Computed values

Calculations on neutral interstitial hydrogen (Hᵢ) in orthorhombic ordered AlAs₀.₅Sb₀.₅ in No. 25 (48-atom cell, from the pure elements) with SevenNet-0 (machine-learned potential) yield a defect formation energy of 0.67 eV.
With r2SCAN+D3(BJ)-ATM, we obtain for a (001)-oriented tetragonal VIr₂ surface in No. 141 (17.3 Å film) a work function of 5.10 eV.
With PBEsol, we obtain for a (110)-oriented tetragonal TiNb surface in No. 139 (11.4 Å film) a surface energy per unit area of 2.13 J/m².
Calculations on an atomically thin sheet of monoclinic diindium pentatelluride (In₂Te₅) in No. 12 (3 layers) with r2SCAN+D3(BJ) yield a cleaving energy of 0.33 J/m².
Calculations on rhombohedral CoCu₂Al₄ in No. 166 with r2SCAN yield a total magnetic moment per atom of 0.14 μB/atom.
With HISS, we obtain for tantalum on the niobium site (Ta_Nb) in rhombohedral Hf₃NbN₄ in No. 166 (1 in 4) a N(E) within ~0.4 eV of EF of 0.253 states/eV per atom.
Calculations on a neutral Se-on-S antisite (site 1 of 3) in Zn3Al2S5Se in R3 (33-atom cell) with TASK yield a calculated largest Eg near the Fermi energy of 4.010 eV and a calculated ε(lowest unoccupied) − ε(highest occupied) of 4.010 eV.
With r2SCAN+D3(BJ)-ATM, we obtain for the (11-20) surface of MgCu2Se2 in R-3m (7.8 Å film) an EA of 3.85 eV.
Calculations on a (100)-oriented film of La₃B₂N₄ (about 7 Å thick, with Ce for the outermost La) with r2SCAN yield a total magnetic moment per atom of 0.04 μB/atom.
With MS-B86bl, we obtain for fluorine on the oxygen site (F_O) in cubic SrCu₇O₁₂ in No. 204 (1 in 24) a N(E) within ~0.4 eV of EF of 0.386 states/eV per atom.
Calculations on a (101̄1)-oriented hexagonal TiCo₆Si₆ surface in No. 191 (7.3 Å film) with PBEsol yield a total magnetic moment per atom of 0.00 μB/atom.
Calculations on a (112̄0)-oriented hexagonal YHfPt₄Ga₂ surface in No. 187 (4.3 Å film) with HSE06 (remark: doubtful: it includes the strain energy of another functional's geometry) yield a surface energy per unit area of 1.58 J/m².
Calculations on a (010)-oriented orthorhombic PtPd₅GeSi₂ surface in No. 38 (5.6 Å film) with PBEsol (remark: doubtful: the k-mesh, or the interpolation on it, may be too coarse) yield a work function of 4.78 eV.
Calculations on a neutral gallium-site vacancy (V_Ga) in tetragonal In₂GaAlN₄ in No. 111 (32-atom cell, from the pure elements) with LDA (remark: doubtful: it includes the strain energy of another functional's geometry) yield a defect formation energy of 7.75 eV.
With r2SCAN+D3(BJ)-ATM, we obtain for bismuth on the cadmium site (Bi_Cd) (site 2 of 2) in tetragonal Cd₂GeSiP₄ in No. 82 (1 in 10) an energy of substitution of 2.50 eV.
With r2SCAN, we obtain for fluorine on the oxygen site (F_O) (site 2 of 4) in monoclinic MgZrTa₂O₈ in No. 3 (1 in 16) a calculated largest Eg near the Fermi energy of 3.653 eV and a calculated ε(lowest unoccupied) − ε(highest occupied) of 0.580 eV.